crystal; symmetry; case; theory; remark; result
InSbSe3; -; neutral antimony antisite on the indium site (Sb_In) in a sheet, supercell size: 35 atoms; DFT-r2SCAN; -; "height between the outermost atoms 6.716 Å; mean outward shift of the defect site's first shell of neighbours 0.098 Å; largest shift of a host atom 0.171 Å"
NaH2I; P21/m; freestanding sheet, thickness of 3 layers; HSE06+D3; doubtful: the cell may not be fully relaxed; "height between the outermost atoms 27.27 Å; mean spacing of the layers 9.554 Å"